Pt2Sn2S7Se [Cm], sheet, 1 layer / optB88-vdW (remark: doubtful) / ionisation energy 6.54 eV
zinc-blende GaN [F-43m], (110) surface, 11.2 Å film / HSE06@PBE (remark: doubtful: the step to a band edge, which was taken from another method's bands, may not hold here) / ionisation energy 6.62 eV [observed: GaN (P63mc): ionisation energy 7.5 eV (p-type; sum of electron affinity and band gap)]
wurtzite carborundum, (11-20) facet, 12.3 Å film, hydrogen-capped / DFT-PBEsol / ionisation energy 4.99 eV
gamma-copper monoiodide, (110) facet, 10.5 Å film / HSE03 / ionisation energy 5.43 eV [observed: CuI (F-43m): ionisation energy 6 eV (photoemission threshold)]
In2NAs [Pmn21], (100) facet, 7.8 Å film / DFT-PBE / ionisation energy 5.12 eV
beta-indium(II) selenide, sheet, 3 layers / DFT (LDA) / ionisation energy 5.74 eV
Cu3BrI2 [Imm2], (100) surface, 4.2 Å film / DFT-PBE / ionisation energy 4.68 eV
PdSeS [Pca21], (010) surface, 17.1 Å film / HSE06+D3(BJ)-ATM / ionisation energy 4.66 eV
SnSSe [Cm], sheet, 2 layers / PBE+D3(BJ) (remark: doubtful) / ionisation energy 6.03 eV
gallium monoarsenide (GaAs), (110) facet, 12.2 Å film / r2SCAN+D3(BJ)+SOC / ionisation energy 5.15 eV [observed: ionisation energy 5.5 eV (zinc blende, single crystal, (110) face, cleaved in UHV)]
GaTlPAs [P3m1], (11-20) facet, 4.1 Å film / DFT-PBEsol / ionisation energy 5.44 eV
K2ClBr [R-3m], (11-20) facet, 9.2 Å film / DFT-PBE / ionisation energy 5.67 eV
AlGaO3 [R-3], (0001) facet, 13.3 Å film / DFT-PBE / ionisation energy 6.62 eV
CuPt-ordered AlInP2, (11-20) facet, 6.1 Å film / HSE06@PBE / ionisation energy 5.88 eV
carbon (C), P_C center in a sheet, 1 in 32 / DFT-PBEsol / ionisation energy 4.41 eV
BiSbTe3 [P2/m], sheet, 2 layers / hybrid DFT (HSE06) / ionisation energy 4.97 eV
ScInO3 [P3m1], (11-20) facet, 10.1 Å film / DFT-PBEsol / ionisation energy 4.45 eV
SnTiS4, (110) film, about 8 Å thick (on the ordered crystal's own axes) / hybrid DFT (HSE06) / ionisation energy 6.59 eV
zirconium titanate (ZrTiO4) [I-4m2], (100) facet, 7.8 Å film / DFT-PBE / ionisation energy 6.83 eV
CuPt-ordered GaInSb2, (11-20) facet, 4.5 Å film / r2SCAN+D4 / ionisation energy 5.02 eV
indium monoiodide (InI), sheet / hybrid DFT (HSE06) / ionisation energy 5.24 eV
Ga2InAs3 [Cmc21], (110) facet, 12.0 Å film / PBE+D3(BJ) / ionisation energy 4.96 eV
dibismuth triselenide (Bi2Se3), sheet, under +1% of biaxial strain in its plane / SCAN / ionisation energy 6.25 eV
2H-aluminum monophosphide, (10-10) facet, 13.4 Å film / DFT-PBE / ionisation energy 5.70 eV
hafnium(IV) selenide (HfSe2), sheet, under -0.8% of biaxial strain in its plane / DFT-PBE / ionisation energy 5.34 eV
GeSiO4 [Cmmm], (100) facet, 12.1 Å film / DFT (LDA) / ionisation energy 8.44 eV
Zn5S4Se [R3m], (11-20) facet, 7.7 Å film / optB88-vdW / ionisation energy 6.23 eV
ZnMgO2 [P3m1], (11-20) facet, 4.9 Å film / DFT-PBE / ionisation energy 5.35 eV
Al4P3As [Cm], (010) facet, 3.9 Å film / DFT-PBEsol / ionisation energy 5.94 eV
Zn3SSeTe [Cm], (010) facet, 6.1 Å film / DFT-PBE / ionisation energy 5.62 eV
CdHg4Te5 [R3m], (11-20) surface, 9.2 Å film / DFT (LDA) / ionisation energy 5.12 eV
Zr4CP4 [I4/mmm], (100) facet, 4.6 Å film / HSE06+D3(BJ) / ionisation energy 4.57 eV